DFT results

According to r²SCAN, Ir4Mg7Y3 (C2/m) has an average Bader volume per Y atom of 16.8 Å^3, an average Bader volume per Mg atom of 7.8 Å^3 and an average Bader volume per Ir atom of 44.8 Å^3.

According to r²SCAN, niobium germanium carbide MAX phase has an average Bader volume per Nb atom of 13.0 Å^3, an average Bader volume per Ge atom of 19.8 Å^3 and an average Bader volume per C atom of 11.7 Å^3.

At the r2SCAN+U level, IrScMnO6 (P-31c) shows an average Bader volume per Mn atom of 7.3 Å^3, an average Bader volume per Sc atom of 8.0 Å^3, an average Bader volume per Ir atom of 11.1 Å^3 and an average Bader volume per O atom of 11.2 Å^3.

At the r2SCAN+U level, Li4GeV2SiO10 (P-4m2) shows an average Bader volume per Li atom of 3.1 Å^3, an average Bader volume per Ge atom of 7.5 Å^3, an average Bader volume per V atom of 7.5 Å^3, an average Bader volume per Si atom of 2.8 Å^3 and an average Bader volume per O atom of 14.7 Å^3.

At the r²SCAN level, SnAuSr2 (P4/mmm) shows an average Bader volume per Sr atom of 20.2 Å^3, an average Bader volume per Au atom of 36.5 Å^3 and an average Bader volume per Sn atom of 43.5 Å^3.

At the r²SCAN level, Co2La4Sr (P-1) shows an average Bader volume per Sr atom of 39.7 Å^3, an average Bader volume per La atom of 39.4 Å^3 and an average Bader volume per Co atom of 21.6 Å^3.

According to r²SCAN, Sr3Si2B6O16 (P-1) has an average Bader volume per Sr atom of 16.5 Å^3, an average Bader volume per Si atom of 2.7 Å^3, an average Bader volume per B atom of 1.3 Å^3 and an average Bader volume per O atom of 14.0 Å^3.

According to r²SCAN, hexagonal praseodymium hydroxide has an average Bader volume per Pr atom of 16.1 Å^3, an average Bader volume per O atom of 14.4 Å^3 and an average Bader volume per H atom of 3.2 Å^3.

At the r2SCAN+rVV10 level, CuFr2I4 (P21/m) shows an average Bader volume per Fr atom of 43.7 Å^3, an average Bader volume per Cu atom of 15.9 Å^3 and an average Bader volume per I atom of 50.9 Å^3.

At the r2SCAN+rVV10 level, CsRb3Ag2As2 (Pm) shows an average Bader volume per Cs atom of 37.3 Å^3, an average Bader volume per Rb atom of 29.4 Å^3, an average Bader volume per Ag atom of 30.1 Å^3 and an average Bader volume per As atom of 39.2 Å^3.

At the r²SCAN level, V2Hf3Ge3 (P63/mcm) shows an average Bader volume per Hf atom of 16.0 Å^3, an average Bader volume per V atom of 11.8 Å^3 and an average Bader volume per Ge atom of 21.1 Å^3.

At the r²SCAN level, SrPd2Ga3 (P6/mmm) shows an average Bader volume per Sr atom of 18.1 Å^3, an average Bader volume per Pd atom of 20.0 Å^3 and an average Bader volume per Ga atom of 17.9 Å^3.

At the r²SCAN level, D023-vanadium trialuminide shows an average Bader volume per V atom of 14.6 Å^3 and an average Bader volume per Al atom of 14.4 Å^3.

At the r²SCAN level, Ru5Zr2SiB2 (P4/mbm) shows an average Bader volume per Zr atom of 12.0 Å^3, an average Bader volume per Ru atom of 15.8 Å^3, an average Bader volume per Si atom of 11.9 Å^3 and an average Bader volume per B atom of 7.7 Å^3.

According to r2SCAN+U+rVV10, SnMnF4 (C2) has an average Bader volume per Mn atom of 10.3 Å^3, an average Bader volume per Sn atom of 22.3 Å^3 and an average Bader volume per F atom of 14.4 Å^3.

At the r²SCAN level, Ti2Ni4Al3 (P-3m1) shows an average Bader volume per Ti atom of 9.8 Å^3, an average Bader volume per Ni atom of 17.2 Å^3 and an average Bader volume per Al atom of 9.2 Å^3.

According to r²SCAN, AuCo4La8 (C2/m) has an average Bader volume per La atom of 31.8 Å^3, an average Bader volume per Co atom of 23.2 Å^3 and an average Bader volume per Au atom of 33.2 Å^3.

At the r²SCAN level, LaTc2Al2B (P4/mmm) shows an average Bader volume per La atom of 22.0 Å^3, an average Bader volume per Tc atom of 22.5 Å^3, an average Bader volume per Al atom of 13.4 Å^3 and an average Bader volume per B atom of 10.3 Å^3.

At the r2SCAN+rVV10 level, C14H12ClN3OS (P-1) shows an average Bader volume per C atom of 9.6 Å^3, an average Bader volume per H atom of 5.5 Å^3, an average Bader volume per O atom of 17.3 Å^3, an average Bader volume per N atom of 14.2 Å^3, an average Bader volume per S atom of 29.5 Å^3 and an average Bader volume per Cl atom of 31.0 Å^3.

According to r²SCAN, RbCN3O6 (P21/c) has an average Bader volume per Rb atom of 25.9 Å^3, an average Bader volume per C atom of 6.8 Å^3, an average Bader volume per N atom of 6.9 Å^3 and an average Bader volume per O atom of 15.6 Å^3.

According to r²SCAN, EuRa6Cl2F12 (P-6) has an average Bader volume per Ra atom of 27.2 Å^3, an average Bader volume per Eu atom of 19.3 Å^3, an average Bader volume per Cl atom of 32.5 Å^3 and an average Bader volume per F atom of 15.4 Å^3.

According to r²SCAN, AgLa6Si2 (Immm) has an average Bader volume per La atom of 30.3 Å^3, an average Bader volume per Ag atom of 37.9 Å^3 and an average Bader volume per Si atom of 29.6 Å^3.

At the r2SCAN+rVV10 level, MnLuRbS3 (Cmcm) shows an average Bader volume per Rb atom of 27.4 Å^3, an average Bader volume per Lu atom of 13.7 Å^3, an average Bader volume per Mn atom of 12.7 Å^3 and an average Bader volume per S atom of 31.7 Å^3.

At the r²SCAN level, Zr3N2S (P63/mmc) shows an average Bader volume per Zr atom of 12.4 Å^3, an average Bader volume per N atom of 12.8 Å^3 and an average Bader volume per S atom of 20.1 Å^3.